DFT results

| Crystal | Space group | Functional | Remark | net spin moment [Bohr magnetons per atom] |
|---|---|---|---|---|
| trigonal AgPd2Se3 | P-3m1 | r2SCAN+rVV10 | - | 0.00 |
| rhombohedral YIn2Se4 | R-3m | rev-vdW-DF2 | - | 0.00 |
| trigonal Ba24NiZr5O36 | P-3 | DFT (r2SCAN) | - | 0.00 |
| tetragonal Ta3Au4 | I4/mmm | DFT (r2SCAN) | the magnetic order is undecided | 0.00 |